DFT results

Rb₂Cs₂PBr (R3̄m, #166), using the Rb₂Cs₂PCl cell parameters / HSE03 (remark: doubtful: the step to a band edge, which was taken from another method's bands, may not hold here) / calculated bandgap: 0.39 eV